When the reaction C=C + HCl → C(Cl)-CH of one molecule with one C=C bond in amorphous carbon hydrogenated to 36 at.% H (model composition C₉₆H₅₄) (at one 1.34 Å bond picked for a low transition state, with the attacked C bonded to 3 C, and the double bond's other C to 1 H and 2 C at angles of 119° and 126° to the bond, at the transition state) is calculated with r²SCAN+rVV10 (remark: the glass is a bond-switching model), the partial charge of the attacked carbon from Bader analysis is 0.00 e, the Bader net atomic charge of the double bond's other C is -0.09 e, the QTAIM charge of the molecule's Cl atom is -0.69 e and the q_Bader(transferred H) is 0.20 e.